First-principles data

[HISS] Ge2P2Te5 [P-3m1], on the lattice of Ge2As2Te5: computed band gap = 0.50 eV
[Stillinger-Weber (force field)] CdHg3SeTe3 [R3m]: lowest optical phonon at the zone centre (negative if imaginary) = 54.86 cm⁻¹
[PET-MAD-S 1.6+D3(BJ) (machine-learned potential)] Ga9NAs8 [P31m], +1.6% biaxial strain in the (10-10) plane: energy relative to the unstrained cell = 5.097 meV/atom, mean in-plane stress, positive in tension = 2.411 GPa
[HSE06] IrSiS [P21/c]: computed smallest direct gap = 2.034 eV